Simulation summary

We ran rev-vdW-DF2 on trigonal Hf3 Se5 Te1 (space group P31m) and found that its theoretical band gap is 0.3 eV.
When MgZn2O3 (space group Immm) is calculated with hybrid DFT (HSE06), the ΔEf is -1.6 eV atom⁻¹.